Sr6Y2Cr4O15 [C2, no. 5] / PBE+U / maximum site-projected spin moment: 2.880 Bohr magnetons
Ag2Ga2SeS3 [P1] / HSE06@PBE / calculated band-gap energy: 1.93 eV
quartz (SiO2) [P3221, no. 154], +1% biaxial strain in the (0001) plane / PET-OMat-S+D3(BJ) (machine-learned potential) / E_strain: 0.722 meV atom⁻¹ / average in-plane stress (σxx + σyy)/2 (tensile > 0): 0.910 GPa
Sr2MgMn2F10 [C2/m, no. 12] / PBE+U / maximum site-projected spin moment: 4.670 Bohr magnetons
TiTaWAl9 [Fmm2, no. 42] / MACE-MPA-0 (machine-learned potential) (remark: without LO-TO splitting) / maximum zone-center phonon frequency (no LO-TO splitting): 377 cm-1
Li2NbBiO6 [R3, no. 146] / GGA-PBE / directionally averaged hole effective mass (harmonic mean): 2.219 m₀
Y2O3 [R-3c, no. 167] / LDA / formation energy: -3.89 eV per atom; vs observed: Y2O3 (C-type (bcc), Ia-3): formation enthalpy -1906 kJ/mol (298.15 K)
corundum-type Ti2O3 [R-3c, no. 167], +2% biaxial strain in the (10-10) plane, other dimensions held / MACE-MPA-0 (machine-learned potential) / E_strain: 10.76 meV atom⁻¹ / average in-plane stress (σxx + σyy)/2 (tensile > 0): 7.756 GPa